DFT results

| crystal | symmetry | system | method | remark | result |
|---|---|---|---|---|---|
| AsCl2Br | P1 | at 8 GPa | DFT-LDA | without LO-TO splitting | top zone-centre optical mode 332 cm^-1 |
| Hf2Se8SnZr | C2/m | - | r2SCAN+rVV10 | - | average volume per atom 26 Å³ per atom |